At the r²SCAN level, LaYMgO$_4$ (No. 57) shows an average volume per atom of 13 Å^3/atom.
At the r2SCAN+rVV10 level, FeScAlCrTe6 (Cm) shows a largest local moment of 3.42 Bohr magnetons and a magnetic energy difference ΔE = E$_{other}$ − E$_{FM}$ (lowest-energy other order) of -140 meV per magnetic atom.
According to r2SCAN+DMFT at 600 K with U = 6.9 eV, J = 0.87 eV and a fixed double counting, Ta$_4$Nb$_2$Mn$_7$ (No. 166) (u: 6.9, j: 0.87, double counting: fixed, bands: r2scan, kelvin: 600) has a magnetic-ion contribution to the states at the poorer edge of the DMFT gap (0 if there is no gap or a wide band sets it) of 0.00 %.
According to r2SCAN+U+rVV10, hohmannite (Fe$_2$O(SO$_4$)$_2$·8H$_2$O) (No. 2) has a magnetization M of 0.0 μ_B/atom.
At the r2SCAN+rVV10 level, Th$_2$OsTe (No. 194) shows a K$_0$ of 93 GPa.
At the r²SCAN level, FePtGa (No. 194) shows an enthalpy of formation of -0.4 eV atom⁻¹.
At the r²SCAN level, Mn$_3$Os$_3$Ga$_2$ (No. 115) shows a magnetization μ_0M (r2SCAN) of 0.00 T.
According to r2SCAN+U, HfTi$_4$V$_6$O$_{16}$ (No. 166) has a largest local moment of 2.04 Bohr magnetons, a magnetization of 0.00 T and a magnetic energy difference ΔE = E$_{other}$ − E$_{FM}$ (lowest-energy other order) of -93.4 meV per magnetic atom.
At the r²SCAN level, La5Si3O (P63/mcm) shows a density ρ of 5.67 g/cm^3, a cohesive energy of 5.31 eV atom⁻¹ and a density of states at the Fermi level of 0.515 per eV per atom.
According to r²SCAN, chromium monosilicide (No. 109) has an enthalpy of formation of 0.1 eV atom⁻¹. Experiment gives CrSi (P213) a formation enthalpy of -15 kcal/mol, or -0.325 eV/atom (298 K).
At the r²SCAN level, Cr$_2$NiIr$_3$ (No. 189) shows an enthalpy of formation of -0.1 eV atom⁻¹.
According to r²SCAN, BaLa5Ir3 (P-6m2) has a density ρ of 7.23 g/cm^3, an energy relative to competing phases of 106 meV per atom, a cohesive energy of 5.33 eV atom⁻¹ and a density of states at the Fermi level of 0.81 per eV per atom.
At the HSE06 level, Ba3Nb2O8 (C2/c) shows a calculated bandgap of 6.2 eV.
At the r2SCAN+rVV10 level, CoSn$_2$Bi$_3$ (No. 100) (nonmagnetic calculation) shows a density ρ of 9.84 g/cm^3, a cohesive energy of 3.13 eV atom⁻¹ and a density of states at the Fermi level of 0.551 per eV per atom.
At the r2SCAN+rVV10 level, CoRhBi (No. 119) shows an enthalpy of formation of 0.4 eV atom⁻¹.
At the r²SCAN level, MnFeGe$_2$ (No. 25) shows an average volume per atom of 15 Å^3/atom.